Formula  Space group  Theory  Stiffness coefficient c11 [GPa]  Stiffness coefficient c12 [GPa]  Stiffness coefficient c13 [GPa]  Stiffness coefficient c22 [GPa]  Stiffness coefficient c23 [GPa]  Stiffness coefficient c33 [GPa]
Al2Ag4Ba3  C2/m  DFT-r2SCAN  45.3  23.5  22.2  72.6  21.5  55.2